substitutional carbon (C_O) near the interface in an amorphous HfO2-on-In2O3 stack, both layers amorphous, within non-crystalline In2O3, 6.4 Å from interface no. 1 by HSE06 (remark: one site in one model; shallow levels aren't counted; includes a wider rearrangement of the stack; a lower state of another sort isn't counted) -> thermodynamically stable charge state for all Fermi levels in the gap of amorphous In2O3 6 e